Relaxed structures from a DFT study of Al(CH3)I adsorbed on Al/Cu-terminated θ-CuAl2(101)

They can include metastable forms and reference structures, such as a clean host or a free molecule. Learned potentials proposed many of the starting structures, and made any amorphous part.

A slab (Al49CCu24H3I), relaxed in rev-vdW-DF2 with the first 30 atoms held:
78
Lattice="12.0884 0 0 -3.0221 11.6434 0 0 0 25" pbc="T T F"
Al 3.979 2.763 6
Al 10.023 2.763 6
Al 0.957 6.644 6
Al 7.001 6.644 6
Al -2.065 10.525 6
Al 3.979 10.525 6
Cu 0 1.254 6.348
Cu 6.044 1.254 6.348
Cu 3.022 5.135 6.348
Cu 9.066 5.135 6.348
Cu 0 9.016 6.348
Cu 6.044 9.016 6.348
Al 0.957 3.626 6.696
Al 7.001 3.626 6.696
Al 3.979 7.507 6.696
Al 10.023 7.507 6.696
Al 0.957 11.388 6.696
Al 7.001 11.388 6.696
Al 2.065 1.235 7.896
Al 8.11 1.235 7.896
Al -0.957 5.116 7.896
Al 5.088 5.116 7.896
Al 2.065 8.997 7.896
Al 8.11 8.997 7.896
Cu 3.022 3.607 8.244
Cu 9.066 3.607 8.244
Cu 0 7.488 8.244
Cu 6.044 7.488 8.244
Cu 3.022 11.369 8.244
Cu 9.066 11.369 8.244
Al 5.059 2.072 8.577
Al 11.108 2.07 8.591
Al 2.06 5.973 8.603
Al 8.085 5.966 8.585
Al -0.977 9.842 8.586
Al 5.076 9.847 8.589
Al 0.945 3.575 9.726
Al 7.008 3.562 9.729
Al 0.97 11.315 9.739
Al 10.035 7.447 9.758
Al 4.004 7.47 9.76
Al 7.014 11.329 9.766
Cu -0.017 5.926 10.138
Cu 6.018 5.927 10.147
Cu 9.055 9.804 10.147
Cu 9.063 2.045 10.151
Cu 2.996 2.051 10.166
Cu 3.011 9.803 10.152
Al 0.95 0.505 10.529
Al 7.043 0.473 10.502
Al 3.975 4.376 10.47
Al 10.043 4.369 10.502
Al 0.97 8.252 10.504
Al 7.003 8.256 10.517
Al 5.066 1.967 11.568
Al 8.081 5.88 11.605
Al 5.055 9.764 11.645
Al 11.121 2.01 11.678
Al 1.988 5.858 11.677
Al -1.002 9.748 11.651
Cu 3.042 0.412 11.993
Cu 9.109 0.432 12.048
Cu 0.008 4.307 12.021
Cu 6.088 4.284 11.989
Cu 3.042 8.183 12.035
Cu 9.09 8.181 12.035
Al 7.732 2.512 12.336
Al 1.781 2.667 12.345
Al 4.636 6.348 12.313
Al 1.652 10.268 12.344
Al 7.721 10.279 12.347
Al -1.356 6.39 12.352
Al 5.394 4.479 14.241
I 3.19 3.12 14.914
H 7.29 5.386 15.699
C 6.375 4.809 15.904
H 6.665 3.862 16.386
H 5.76 5.375 16.62

A slab (Al49CCu24H3I), relaxed in rev-vdW-DF2 with the first 30 atoms held:
78
Lattice="12.0884 0 0 -3.0221 11.6434 0 0 0 25" pbc="T T F"
Al 3.979 2.763 6
Al 10.023 2.763 6
Al 0.957 6.644 6
Al 7.001 6.644 6
Al -2.065 10.525 6
Al 3.979 10.525 6
Cu 0 1.254 6.348
Cu 6.044 1.254 6.348
Cu 3.022 5.135 6.348
Cu 9.066 5.135 6.348
Cu 0 9.016 6.348
Cu 6.044 9.016 6.348
Al 0.957 3.626 6.696
Al 7.001 3.626 6.696
Al 3.979 7.507 6.696
Al 10.023 7.507 6.696
Al 0.957 11.388 6.696
Al 7.001 11.388 6.696
Al 2.065 1.235 7.896
Al 8.11 1.235 7.896
Al -0.957 5.116 7.896
Al 5.088 5.116 7.896
Al 2.065 8.997 7.896
Al 8.11 8.997 7.896
Cu 3.022 3.607 8.244
Cu 9.066 3.607 8.244
Cu 0 7.488 8.244
Cu 6.044 7.488 8.244
Cu 3.022 11.369 8.244
Cu 9.066 11.369 8.244
Al 5.073 2.082 8.59
Al 11.116 2.08 8.594
Al 2.041 5.953 8.578
Al 8.088 5.963 8.591
Al -0.968 9.849 8.603
Al 5.067 9.846 8.588
Al 3.979 7.446 9.73
Al 0.97 3.556 9.763
Al 7.007 3.572 9.76
Al 10.026 7.444 9.755
Al 0.983 11.34 9.767
Al 7.013 11.324 9.752
Cu 9.05 2.04 10.147
Cu -0.031 5.912 10.138
Cu 9.046 9.798 10.144
Cu 3.01 2.036 10.15
Cu 6.027 5.933 10.154
Cu 3.004 9.812 10.152
Al 0.97 0.483 10.504
Al 7.006 0.486 10.526
Al 4.001 4.36 10.501
Al 10.024 4.367 10.509
Al 0.951 8.243 10.472
Al 6.998 8.262 10.516
Al 5.05 2 11.643
Al 11.093 1.991 11.65
Al 2.011 5.849 11.588
Al 8.062 5.872 11.657
Al -1.03 9.737 11.669
Al 5.045 9.765 11.658
Cu 3.045 0.416 12.036
Cu 9.099 0.43 12.033
Cu 0.019 4.301 12.034
Cu 6.061 4.312 12.044
Cu 3.041 8.16 11.989
Cu 9.077 8.175 12.033
Al 7.711 2.532 12.342
Al -1.364 6.391 12.345
Al 4.674 6.385 12.338
Al 1.595 10.203 12.33
Al 7.72 10.28 12.346
Al 1.658 2.502 12.351
Al 2.874 8.674 14.313
I 4.543 10.43 15.191
H 1.326 6.851 15.252
C 2.026 7.576 15.695
H 2.784 7.02 16.269
H 1.47 8.21 16.404

A slab (Al49CCu24H3I), relaxed in rev-vdW-DF2 with the first 30 atoms held:
78
Lattice="12.0884 0 0 -3.0221 11.6434 0 0 0 25" pbc="T T F"
Al 3.979 2.763 6
Al 10.023 2.763 6
Al 0.957 6.644 6
Al 7.001 6.644 6
Al -2.065 10.525 6
Al 3.979 10.525 6
Cu 0 1.254 6.348
Cu 6.044 1.254 6.348
Cu 3.022 5.135 6.348
Cu 9.066 5.135 6.348
Cu 0 9.016 6.348
Cu 6.044 9.016 6.348
Al 0.957 3.626 6.696
Al 7.001 3.626 6.696
Al 3.979 7.507 6.696
Al 10.023 7.507 6.696
Al 0.957 11.388 6.696
Al 7.001 11.388 6.696
Al 2.065 1.235 7.896
Al 8.11 1.235 7.896
Al -0.957 5.116 7.896
Al 5.088 5.116 7.896
Al 2.065 8.997 7.896
Al 8.11 8.997 7.896
Cu 3.022 3.607 8.244
Cu 9.066 3.607 8.244
Cu 0 7.488 8.244
Cu 6.044 7.488 8.244
Cu 3.022 11.369 8.244
Cu 9.066 11.369 8.244
Al 5.073 2.086 8.576
Al 11.115 2.083 8.602
Al 2.044 5.958 8.588
Al 8.077 5.951 8.613
Al -0.976 9.839 8.593
Al 5.065 9.856 8.586
Al 3.964 7.48 9.713
Al 0.965 11.332 9.749
Al 0.974 3.582 9.761
Al 7.007 3.555 9.776
Al 10.03 7.44 9.762
Al 7.011 11.328 9.756
Cu 2.993 2.05 10.138
Cu 9.053 2.036 10.142
Cu -0.024 5.923 10.147
Cu 9.046 9.802 10.146
Cu 6.009 5.902 10.185
Cu 2.999 9.817 10.16
Al 0.971 0.487 10.489
Al 7.055 0.469 10.483
Al 3.97 4.375 10.501
Al 10.015 4.369 10.508
Al 7.006 8.246 10.504
Al 0.955 8.257 10.496
Al 5.088 1.956 11.535
Al 2.022 5.891 11.639
Al -1.01 9.758 11.628
Al 11.05 1.981 11.671
Al 8.061 5.872 11.672
Al 5.034 9.731 11.666
Cu 3.086 0.446 12.043
Cu 9.088 0.396 12.039
Cu -0.003 4.314 12.028
Cu 3.002 8.207 12.041
Cu 9.086 8.183 12.035
Cu 6.028 4.291 12.122
Al 1.57 2.477 12.315
Al 7.74 2.494 12.33
Al 4.701 6.524 12.272
Al 7.705 10.26 12.345
Al -1.361 6.4 12.352
Al 1.629 10.244 12.363
Al 3.361 1.511 14.174
I 4.627 3.872 14.593
H -0.426 11.423 15.902
C 3.186 0.707 15.954
H 4.178 0.463 16.367
H 2.693 1.399 16.653

A slab (Al49CCu24H3I), relaxed in rev-vdW-DF2 with the first 30 atoms held:
78
Lattice="12.0884 0 0 -3.0221 11.6434 0 0 0 25" pbc="T T F"
Al 3.979 2.763 6
Al 10.023 2.763 6
Al 0.957 6.644 6
Al 7.001 6.644 6
Al -2.065 10.525 6
Al 3.979 10.525 6
Cu 0 1.254 6.348
Cu 6.044 1.254 6.348
Cu 3.022 5.135 6.348
Cu 9.066 5.135 6.348
Cu 0 9.016 6.348
Cu 6.044 9.016 6.348
Al 0.957 3.626 6.696
Al 7.001 3.626 6.696
Al 3.979 7.507 6.696
Al 10.023 7.507 6.696
Al 0.957 11.388 6.696
Al 7.001 11.388 6.696
Al 2.065 1.235 7.896
Al 8.11 1.235 7.896
Al -0.957 5.116 7.896
Al 5.088 5.116 7.896
Al 2.065 8.997 7.896
Al 8.11 8.997 7.896
Cu 3.022 3.607 8.244
Cu 9.066 3.607 8.244
Cu 0 7.488 8.244
Cu 6.044 7.488 8.244
Cu 3.022 11.369 8.244
Cu 9.066 11.369 8.244
Al 5.065 2.094 8.586
Al 11.113 2.077 8.593
Al 2.052 5.967 8.576
Al 8.093 5.965 8.602
Al -0.978 9.839 8.587
Al 5.056 9.832 8.612
Al 0.966 3.569 9.749
Al 0.942 11.361 9.712
Al 7.011 3.565 9.756
Al 3.985 7.436 9.777
Al 10.041 7.463 9.763
Al 7.009 11.321 9.762
Cu 9.047 2.04 10.146
Cu -0.028 5.931 10.138
Cu 6.032 5.917 10.142
Cu 9.043 9.804 10.147
Cu 2.999 2.055 10.16
Cu 2.988 9.783 10.185
Al 0.955 0.494 10.496
Al 7.007 0.484 10.504
Al 4.034 4.35 10.482
Al 10.038 4.369 10.489
Al 6.994 8.25 10.508
Al 0.949 8.256 10.5
Al 2.067 5.837 11.534
Al 11.079 1.995 11.628
Al -0.999 9.772 11.638
Al 5.035 1.968 11.666
Al 8.029 5.862 11.672
Al 5.04 9.753 11.672
Cu 3.003 0.444 12.04
Cu 9.087 0.421 12.035
Cu 0.065 4.327 12.043
Cu 6.067 4.277 12.039
Cu 9.066 8.194 12.029
Cu 3.008 8.173 12.121
Al 7.706 2.497 12.345
Al -1.45 6.357 12.319
Al 4.718 6.374 12.33
Al 1.68 10.406 12.271
Al 1.63 2.481 12.363
Al 7.706 10.28 12.352
Al 0.356 5.392 14.171
I 1.605 7.763 14.59
H -0.37 3.644 15.896
C 0.216 4.574 15.947
H 1.216 4.332 16.339
H -0.269 5.256 16.662

A slab (Al49CCu24H3I), relaxed in rev-vdW-DF2 with the first 30 atoms held:
78
Lattice="12.0884 0 0 -3.0221 11.6434 0 0 0 25" pbc="T T F"
Al 3.979 2.763 6
Al 10.023 2.763 6
Al 0.957 6.644 6
Al 7.001 6.644 6
Al -2.065 10.525 6
Al 3.979 10.525 6
Cu 0 1.254 6.348
Cu 6.044 1.254 6.348
Cu 3.022 5.135 6.348
Cu 9.066 5.135 6.348
Cu 0 9.016 6.348
Cu 6.044 9.016 6.348
Al 0.957 3.626 6.696
Al 7.001 3.626 6.696
Al 3.979 7.507 6.696
Al 10.023 7.507 6.696
Al 0.957 11.388 6.696
Al 7.001 11.388 6.696
Al 2.065 1.235 7.896
Al 8.11 1.235 7.896
Al -0.957 5.116 7.896
Al 5.088 5.116 7.896
Al 2.065 8.997 7.896
Al 8.11 8.997 7.896
Cu 3.022 3.607 8.244
Cu 9.066 3.607 8.244
Cu 0 7.488 8.244
Cu 6.044 7.488 8.244
Cu 3.022 11.369 8.244
Cu 9.066 11.369 8.244
Al 5.065 2.094 8.586
Al 11.113 2.077 8.593
Al 2.051 5.967 8.576
Al 8.092 5.965 8.601
Al -0.978 9.84 8.588
Al 5.055 9.832 8.613
Al 0.965 3.569 9.749
Al 0.943 11.361 9.714
Al 7.011 3.565 9.756
Al 3.985 7.436 9.776
Al 10.04 7.463 9.761
Al 7.008 11.321 9.762
Cu 9.046 2.04 10.146
Cu -0.028 5.931 10.138
Cu 6.031 5.917 10.142
Cu 9.042 9.804 10.147
Cu 2.999 2.055 10.16
Cu 2.988 9.783 10.185
Al 0.955 0.495 10.496
Al 7.006 0.484 10.504
Al 4.033 4.351 10.483
Al 10.038 4.368 10.489
Al 0.949 8.256 10.501
Al 6.993 8.25 10.508
Al 2.066 5.838 11.536
Al 11.079 1.995 11.627
Al -1 9.771 11.639
Al 5.035 1.969 11.666
Al 8.029 5.862 11.671
Al 5.039 9.753 11.673
Cu 3.003 0.445 12.041
Cu 9.087 0.421 12.035
Cu 0.064 4.327 12.044
Cu 6.067 4.277 12.039
Cu 9.065 8.195 12.029
Cu 3.007 8.172 12.122
Al 7.705 2.498 12.345
Al -1.45 6.359 12.315
Al 4.719 6.376 12.329
Al 1.679 10.404 12.273
Al 1.63 2.483 12.363
Al 7.705 10.281 12.352
Al 0.335 5.387 14.177
I 1.608 7.743 14.598
H -0.42 3.642 15.894
C 0.149 4.582 15.955
H 1.138 4.36 16.385
H -0.37 5.265 16.644
